{"compound": "Mo₄SSe₇", "space_group": "Cm, monoclinic", "system": "under biaxial strain of +2.4% in the (100) plane", "method": "DFT (LDA)", "calculated minimum direct energy gap [eV]": 1.069}
{"compound": "Sr₂Cl₂BrI", "space_group": "R3m, rhombohedral", "system": "under biaxial strain of +2.4% in the (0001) plane", "method": "PET-MAD-S 1.6+D3(BJ) (machine-learned potential)", "mean atomic volume [Å3/atom]": 34.0}
{"compound": "Sr2Pd4As2SbP", "space_group": "P4mm", "method": "DFT (r2SCAN)", "a-axis lattice constant [Å]": 4.393, "c-axis length [Å]": 10.50, "volumetric mass density [g cm⁻³]": 7.400, "average nearest-neighbour interatomic distance [Å]": 2.678, "shortest Sb–neighbor distance in the first coordination shell [Å]": 2.657, "longest Sb–neighbour distance in the first coordination sphere [Å]": 2.731}
{"compound": "GeHf₃O₈", "space_group": "C2, monoclinic", "method": "DFT-PBEsol", "average distance from the Hf site to its 4 nearest neighbors [Å]": 1.932}